crystal  symmetry  method  Debye temperature from elastic wave velocities [K]
Sr2ZnAsSb  P21/m  MACE-MPA-0 (machine-learned potential)  194.3